Computed values

HfCoNi2 [P4/mmm] by r2SCAN meta-GGA → hafnium electric field gradient (V_zz) -0.66 ×10²¹ V/m², hafnium electric field gradient (EFG) asymmetry parameter 0.00, size of the Hf NMR quadrupolar coupling C_Q 53.5 MHz, highest NQR transition frequency for Hf 11.5 MHz, cobalt electric field gradient (V_zz) -0.71 ×10²¹ V/m², cobalt electric field gradient (EFG) asymmetry parameter 0.00
CrSn3Se6 [R3] by r2SCAN+rVV10 → chromium electric field gradient (V_zz) -0.70 ×10²¹ V/m², chromium electric field gradient (EFG) asymmetry parameter 0.00, size of the Cr NMR quadrupolar coupling C_Q 2.54 MHz, highest NQR transition frequency for Cr 1.27 MHz